crystal & case & functional & remark & result \\
\hline
bare Rh(111) & surface Rh atom (bonded to 9 Rh, and to Si of the adsorbate; 0.1 Å above the adsorbate-free surface's top heavy atom) beside reacted SiMe2Cl2 (split into C2H6ClSi (on Rh) and Cl (on Rh)), coverage 1.01 per nm² & r²SCAN on r²SCAN+rVV10 geometries & other products may be lower & Bader charge of Rh (ground state) -0.52 e; Bader charge of Rh (with the core hole, counting its charge) -0.56 e \\
interstitial Rh in amorphous HfSiO4 & in charge state +1, mean value across supercells & r2SCAN & a learned potential made the glass & Bader charge of Rh (at the transition state of migration) 0.68 e; net spin moment (at the transition state of migration) 2 μB; distance from Rh to its nearest atom (at the transition state of migration) 2.12 Å; strain energy of the glass (at the transition state of migration) 0.85 eV \\